Computed values

- cubic cadmium(II) selenide in F4̄3m, #216: optB86b-vdW calculated band gap 0.4 eV [measured: band gap 1.67 eV (zincblende)]